Calculated properties

formula; space group; method; result
monoclinic Rh3K8O8; C2/m, no. 12; r²SCAN; "avg. Bader charge (K) 0.82 e; avg. Bader charge (Rh) 0.67 e; avg. Bader charge (O) -1.08 e"
YPtP; P-6m2; r²SCAN; "avg. Bader charge (Y) 1.87 e; avg. Bader charge (Pt) -1.17 e; avg. Bader charge (P) -0.71 e"
KLiAgI3; P21/m; r2SCAN+rVV10; "avg. Bader charge (K) 0.83 e; avg. Bader charge (Li) 0.89 e; avg. Bader charge (Ag) 0.38 e; avg. Bader charge (I) -0.70 e"
rhombohedral OsCu2K2O6; R-3m, no. 166; r2SCAN+U; "avg. Bader charge (K) 0.86 e; avg. Bader charge (Cu) 0.85 e; avg. Bader charge (Os) 2.85 e; avg. Bader charge (O) -1.05 e"
tetragonal PtNi2Y5; I4/mcm, no. 140; r²SCAN; "avg. Bader charge (Y) 1.38 e; avg. Bader charge (Ni) -1.89 e; avg. Bader charge (Pt) -3.09 e"
triclinic C17H14ClNO5; P-1, no. 2; r2SCAN+rVV10; "avg. Bader charge (C) 0.34 e; avg. Bader charge (H) 0.12 e; avg. Bader charge (O) -1.19 e; avg. Bader charge (N) -1.34 e; avg. Bader charge (Cl) -0.27 e"
orthorhombic potassium tetrathiomolybdate; Pnma, no. 62; r2SCAN+rVV10; "avg. Bader charge (K) 0.85 e; avg. Bader charge (Mo) 1.61 e; avg. Bader charge (S) -0.83 e"
tetragonal MnLaO4; I41/amd, no. 141; r2SCAN+U; "avg. Bader charge (La) 2.25 e; avg. Bader charge (Mn) 2.00 e; avg. Bader charge (O) -1.06 e"
LaAgZn11; C2/m; r²SCAN; "avg. Bader charge (La) 1.39 e; avg. Bader charge (Ag) -0.53 e; avg. Bader charge (Zn) -0.08 e"
Ca3Fe2W2O12; R3m; r2SCAN+U; "avg. Bader charge (Ca) 1.65 e; avg. Bader charge (Fe) 1.99 e; avg. Bader charge (W) 3.22 e; avg. Bader charge (O) -1.28 e"
tetragonal Rh2CaBaGe2; P4mm, no. 99; r2SCAN+rVV10; "avg. Bader charge (Ba) 1.06 e; avg. Bader charge (Ca) 1.28 e; avg. Bader charge (Rh) -0.65 e; avg. Bader charge (Ge) -0.52 e"
hexagonal Sn2AuHf6; P-62m, no. 189; r²SCAN; "avg. Bader charge (Hf) 1.00 e; avg. Bader charge (Au) -2.47 e; avg. Bader charge (Sn) -1.77 e"
ScFeAl; Imma; r²SCAN; "avg. Bader charge (Sc) 1.44 e; avg. Bader charge (Fe) -1.40 e; avg. Bader charge (Al) -0.04 e"
rhombohedral AlPd6Ba2P; R-3m, no. 166; r²SCAN; "avg. Bader charge (Ba) 1.33 e; avg. Bader charge (Pd) -0.68 e; avg. Bader charge (Al) 1.74 e; avg. Bader charge (P) -0.32 e"
rhombohedral Pt7Sr2BaB2; R-3m, no. 166; r²SCAN; "avg. Bader charge (Ba) 1.27 e; avg. Bader charge (Sr) 1.38 e; avg. Bader charge (Pt) -0.66 e; avg. Bader charge (B) 0.29 e"
rhombohedral VCs3Br6; R-3c, no. 167; r2SCAN+U+rVV10; "avg. Bader charge (Cs) 0.85 e; avg. Bader charge (V) 1.66 e; avg. Bader charge (Br) -0.70 e"
Pd7Pt3Cu2; P2/m; r²SCAN; "avg. Bader charge (Pd) 0.01 e; avg. Bader charge (Pt) -0.24 e; avg. Bader charge (Cu) 0.33 e"
monoclinic ScY2K3O6; C2/m, no. 12; r²SCAN; "avg. Bader charge (K) 0.81 e; avg. Bader charge (Y) 2.16 e; avg. Bader charge (Sc) 2.07 e; avg. Bader charge (O) -1.47 e"
KCuScF6; C2; r2SCAN+U; "avg. Bader charge (K) 0.92 e; avg. Bader charge (Cu) 1.44 e; avg. Bader charge (Sc) 2.24 e; avg. Bader charge (F) -0.77 e"
monoclinic Sc6P2Te3Se; C2/m, no. 12; r²SCAN; "avg. Bader charge (Sc) 1.60 e; avg. Bader charge (P) -2.06 e; avg. Bader charge (Te) -1.32 e; avg. Bader charge (Se) -1.53 e"
Pb5I2F8; R3m; r2SCAN+rVV10; "avg. Bader charge (Pb) 1.51 e; avg. Bader charge (I) -0.58 e; avg. Bader charge (F) -0.80 e"
orthorhombic La6GeSi2; Immm, no. 71; r²SCAN; "avg. Bader charge (La) 0.85 e; avg. Bader charge (Ge) -2.01 e; avg. Bader charge (Si) -1.55 e"
tetragonal Sn4Pd3IrLa2; P-4m2, no. 115; r²SCAN; "avg. Bader charge (La) 1.62 e; avg. Bader charge (Ir) -1.23 e; avg. Bader charge (Pd) -0.94 e; avg. Bader charge (Sn) 0.20 e"
Sc2WRuC3; Cm; r²SCAN; "avg. Bader charge (Sc) 1.69 e; avg. Bader charge (W) 1.12 e; avg. Bader charge (Ru) 0.24 e; avg. Bader charge (C) -1.58 e"